HSE06 run on monoclinic hafnium oxide, tantalum at the hafnium position complexed with nitrogen at the oxygen position, at the O site with 3 Hf neighbors (average distance 2.08 Å), spin moment 1 μB in the +3 charge state and 0 μB in the +2 charge state, with the +2 charge state in a metastable structure (remark: one charge is never the lowest (negative U); the pair isn't bound at some charges; such energies were too low in their lab check) finished: vertical emission energy for radiative electron capture at charge state +3 = 2.65 eV, vertical optical ionization energy, electron to the conduction band, initial charge state +2 = 5.25 eV